Simulation summary

formula  symmetry  functional  optical absorption per unit volume of a small spherical particle in water between 400 and 700 nm [μm²/μm³]  optical absorption per unit volume of a small spherical particle in water between 700 and 1350 nm [μm²/μm³]
PtRh2  Pnma, #62  r2SCAN  7.1  1.5
In2Rh2Ba  I4/mmm, #139  r2SCAN  24  5.7
LaAu2Al  R-3m  r2SCAN  28  5.5
Ni2Y4C5  Pmm2, #25  r2SCAN  18  6.3